DFT results

formula	symmetry	case	functional	remark	result
half-Heusler InLiGe	-	-	optB88-vdW	-	density of states N(E) averaged over approximately EF ± 0.2 eV 0.051 states/eV per atom
Ni4TeS3	Pm	-	OFR2	-	density of states N(E) averaged over approximately EF ± 0.2 eV 0.732 states/eV per atom
Pt5GaP	P4/mmm	-4.5% uniaxial strain along [110]	rMS-RPBEl	-	density of states N(E) averaged over approximately EF ± 0.2 eV 0.208 states/eV per atom; elastic strain energy 37.75 meV/atom; uniaxial stress σ (positive in tension) -18.98 GPa
Zn6CoSr	P4/mmm, no. 123	-	vdW-DF2	-	density of states N(E) averaged over approximately EF ± 0.2 eV 0.793 states/eV per atom; spin polarization near EF -24.30 %; largest atomic spin magnetic moment 0.758 μB
WTaSe3Te	P3m1, no. 156	+1.5% [0001]/[1-100] shear strain	rMS-RPBEl	-	density of states N(E) averaged over approximately EF ± 0.2 eV 0.550 states/eV per atom
Al	Cmcm, no. 63	-	PBEsol	-	density of states N(E) averaged over approximately EF ± 0.2 eV 0.397 states/eV per atom; mean Fermi velocity ⟨vF⟩ 12.96 10⁵ m/s
Cu2MoBr6	R-3	-1.2% biaxial strain in the (0001) plane	LDA	-	density of states N(E) averaged over approximately EF ± 0.2 eV 0.479 states/eV per atom; spin polarization near EF 99.71 %; largest atomic spin magnetic moment 2.040 μB
La2CuC	Immm	on the lattice of La2RuC	mBEEF	-	density of states N(E) averaged over approximately EF ± 0.2 eV 0.702 states/eV per atom; mean Fermi velocity ⟨vF⟩ 3.394 10⁵ m/s
ZrTi2C3	Immm, no. 71	-	HISS	-	density of states N(E) averaged over approximately EF ± 0.2 eV 0.088 states/eV per atom
CuRhRuNb	Pmmm, no. 47	lattice parameters set to NbRuNiCu values	HSE06	-	density of states N(E) averaged over approximately EF ± 0.2 eV 0.650 states/eV per atom; mean Fermi velocity ⟨vF⟩ 3.707 10⁵ m/s
TaCu2Al	P4/mmm	-	r2SCAN	doubtful	density of states N(E) averaged over approximately EF ± 0.2 eV 0.432 states/eV per atom; mean Fermi velocity ⟨vF⟩ 6.535 10⁵ m/s
Sn2Au	Pnnm, no. 58	under biaxial strain of +4.5% in the (010) plane	HSE06	-	density of states N(E) averaged over approximately EF ± 0.2 eV 0.368 states/eV per atom; average in-plane stress (σxx + σyy)/2 (tensile > 0) 2.141 GPa